Computed values

monoclinic CaCl₂O₈ [C2/c, #15] | a learned potential, which relaxed it where DFT didn't | average atomic volume at the MLIP-relaxed geometry: 13.29 Å3/atom | formation energy (MLIP relaxation, no DFT): -0.688 eV per atom | energy above hull after MLIP-only relaxation: 111 meV/atom
triclinic S₂Cl₄O₃ [P1, #1] | the learned potential PET-MAD, at its own relaxed structure and not DFT's | average atomic volume at the MLIP-relaxed geometry: 23.02 Å3/atom | formation energy (MLIP relaxation, no DFT): -0.670 eV per atom | energy above hull after MLIP-only relaxation: 75 meV/atom
monoclinic Sb₂S₃ [P2₁/m, #11] | a learned potential, which relaxed it where DFT didn't | average atomic volume at the MLIP-relaxed geometry: 24.67 Å3/atom | formation energy (MLIP relaxation, no DFT): -0.275 eV per atom | energy above hull after MLIP-only relaxation: 39 meV/atom
triclinic V₄Pb₃Ba₃O₁₆ [P1, #1] | a learned potential, which relaxed it where DFT didn't | average atomic volume at the MLIP-relaxed geometry: 15.25 Å3/atom | formation energy (MLIP relaxation, no DFT): -2.503 eV per atom | energy above hull after MLIP-only relaxation: 10 meV/atom
monoclinic Sn₄NiK₄ [C2/c, #15] | a learned potential, which relaxed it where DFT didn't | average atomic volume at the MLIP-relaxed geometry: 33.25 Å3/atom | formation energy (MLIP relaxation, no DFT): -0.249 eV per atom | energy above hull after MLIP-only relaxation: 57 meV/atom
monoclinic YBO₃ [P2₁, #4] | the learned potential PET-MAD, at its own relaxed structure and not DFT's | average atomic volume at the MLIP-relaxed geometry: 10.54 Å3/atom | formation energy (MLIP relaxation, no DFT): -3.285 eV per atom | energy above hull after MLIP-only relaxation: 101 meV/atom
tetragonal IrScH [P4/mmm, #123] | a learned potential, which relaxed it where DFT didn't | average atomic volume at the MLIP-relaxed geometry: 11.74 Å3/atom | formation energy (MLIP relaxation, no DFT): -0.733 eV per atom | energy above hull after MLIP-only relaxation: 75 meV/atom